At the ωB97M-V/SMD//B3LYP-D4 level, the second transition state in the aqueous cleavage of the Si-O bond of Si(NH2)(OH)2-OSiH3 (a cluster model of silicon oxynitride) by two HF (3 further explicit waters, etchant at 1 mol/L, its parts already together, associative path; at this point: Si-F forms and 3 H transfers) shows a Si-O Wiberg bond order (bond to the leaving group) of 0.61, an intrinsic atomic orbital charge on the central Si of 1.88 e, an intrinsic atomic orbital charge on the leaving O of -1.04 e and a Si-F Wiberg bond order (forming bond) of 0.21.
According to HSE06 on r2SCAN geometries, an O atom (bonded to 2 Ga and 2 Zn; 3.57 Å from the defect) at an O vacancy with one H 2.6 Å away (charge -1; as H on metal; the missing O was bonded to 4 Zn; the metals nearest to the vacant site are Zn at 1.5 Å, Zn at 1.6 Å, Zn at 1.8 Å, Zn at 2.1 Å and Zn at 3.5 Å) in amorphous Ga-Zn oxide (Ga:Zn = 1:2) (remark: such values missed their lab check; a learned potential made the glass; metals trap two of the electrons, and in HSE06 such forms are almost never as stable as charge +1) has a quadrupole coupling C_Q of ¹⁷O of -3.52 MHz.
At the DD-PBE0 on HSE06 geometries level, a defect pair of an Al-for-Hf substitution and a N-for-O substitution in ferroelectric orthorhombic hafnium oxide (charge +1, spin 1/2, on the O site with 3 Hf at a mean 2.10 Å, about C1 symmetry, nucleus: Hf with 7 O at 2.05 to 2.27 Å, 3.06 Å from the atom with the most spin) (remark: the electron may be partly the host's own; the isotropic part lacks core polarization) shows an isotropic ¹⁷⁷Hf hyperfine coupling a of 27.3 MHz and an axial ¹⁷⁷Hf hyperfine coupling b (A∥ = a + 2b) of 2.29 MHz.
According to HSE06, interstitial H near the interface of HfO2 on Ge(001) (0.5 Å into the Ge from interface 2, the lower (001) face of Ge against HfO2, bonded to 1 O at charge +1, bonded to 1 O at charge -1) (remark: one site in one model; one charge is only metastable; its depth differs with its charge; this method missed its lab check; includes rebonding) has a mass-weighted displacement ΔQ between the charge states (+1/0) of 9.7 amu^½ Å.
According to HSE06, a P-for-Ga substitution in zincblende gallium arsenide (remark: unreliable, as a larger cell changes the relaxation energy greatly) has a relaxation energy (electron capture at charge +2) of 0.21 eV.
According to r2SCAN, a Ga atom (bonded to 5 O; to 4 O without the defect; 2.43 Å from the defect) at interstitial H (charge +1; as a hydroxyl; nearest metals Ga at 2.4 Å, Ga at 2.4 Å, Zn at 2.6 Å, Zn at 2.7 Å and In at 2.8 Å) in amorphous indium gallium zinc oxide with an atomic ratio of In:Ga:Zn = 1:2:1 (remark: such values missed their lab check; a learned potential made the glass) has a quadrupole coupling C_Q of ⁷¹Ga of 19.8 MHz and a field-gradient asymmetry η of 0.63.
At the HSE06 level, F on O's site next to Mg on Hf's site in HfZrO4 (Pc) (polar orthorhombic phase, Hf and Zr in alternate (001) planes, charge 0, spin 1/2, on the O site with 1 Hf and 2 Zr at a mean 2.11 Å, about C1 symmetry, nucleus: Zr with 7 O at 2.01 to 2.27 Å, 2.27 Å from the atom with the most spin) (remark: this charge is never the stable one; the isotropic part lacks core polarization) shows an axial ⁹¹Zr hyperfine coupling b (A∥ = a + 2b) of 0.25 MHz.
According to rev-vdW-DF2, N2H4* on Mo(110) at an EtCp precoverage of 2.3 nm⁻² (1.75 nm² cell) (remark: this method missed its lab check on clean surfaces; the clean surface's cell may differ in width) has a change in adsorption energy from the clean surface (positive if weaker) of 0.75 eV.
At the r2SCAN+rVV10 level, SiH2Cl2 adsorbate on bixbyite In2O3(111) bearing 10.1 F per nm² from fluorination (coverage 0.56 per nm², intact) (remark: not checked against measurements; one of several forms of this termination; at best metastable, as a reacted form is lower in r2SCAN+rVV10) shows an adsorption energy (negative if bound) of -0.75 eV.
At the RPBE//rev-vdW-DF2 level, *CHC(O)O → *CC(O)O + *H over Ir(100) shows an activation barrier from the adsorbed reactant of 1.08 eV.
At the rev-vdW-DF2 on r2SCAN+rVV10 geometries level, the reaction Si-Si + H2 → Si-H + H-Si of one molecule with one Si-Si bond in amorphous SiO_x network with stoichiometry x = 1.5 (represented by Si44O66) (mean over 2 typical bonds) (remark: barely checked against measurements; the glass is a bond-switching model; probably about 0.2 eV too low, to judge by coupled cluster on molecules) shows a transition-state energy (relative to the free gas and the empty glass) of 2.26 eV and an activation barrier (from the molecule's lowest state beside the bond) of 2.14 eV.
At the HSE06-D3(BJ)//r2SCAN+rVV10 level, the reaction Hf(tfac)2* + F* + Htfac(g) → Hf(tfac)3* + HF(g) (tfac = trifluoroacetylacetonate) at a top Hf atom (originally bonded to 6 F) on HfF4 (100) surface (1.52 nm² cell) (remark: not checked against measurements; a state may be metastable; crowded by its periodic images) shows a reaction energy of the ligand's uptake of 0.24 eV.